* scandium monobismuthide in No. 225, using the ScSb cell parameters: PET-OMat-S (machine-learned potential) shear modulus (Hill average) 29.76 GPa, Young's modulus (Hill average) 78.83 GPa, elastic constant C11 171.2 GPa, elastic constant C12 26.53 GPa, elastic constant C44 14.81 GPa
* potassium trifluorostannate(II) in No. 221: PET-OMat-S (machine-learned potential) shear modulus (Hill average) 14.23 GPa, Young's modulus (Hill average) 38.41 GPa, elastic constant C11 84.15 GPa, elastic constant C12 21.85 GPa, elastic constant C44 7.89 GPa, Poisson's ratio (Hill average) 0.350